Simulation summary

| Formula | Symmetry | Case | Functional | γ_surf [J/m^2] |
|---|---|---|---|---|
| ordered W0.5Mo0.5Si2(100) surface | Cmmm, #65 | 6.8 Å thick | MACE-MPA-0 (machine-learned potential) | 2.1 |